DFT results

| Compound | Symmetry | Functional | Result |
|---|---|---|---|
| monoclinic NaSbS2 | C2/c | r²SCAN+rVV10 | m$_h$* along the heaviest direction 0.84 m_e; VB1–VB2 splitting at the VBM 0.90 eV; closest approach in energy of the next band to the lowest conduction band in the vicinity of the CBM 0.00 eV; minimum splitting between the top two valence bands near the VBM 0.82 eV; maximum electron or hole effective mass over all directions 4.06 m_e |
| cubic rubidium lead triiodide | - | r²SCAN+rVV10 | m$_h$* along the heaviest direction 0.15 m_e; VB1–VB2 splitting at the VBM 1.11 eV; closest approach in energy of the next band to the lowest conduction band in the vicinity of the CBM 0.00 eV; minimum splitting between the top two valence bands near the VBM 1.01 eV |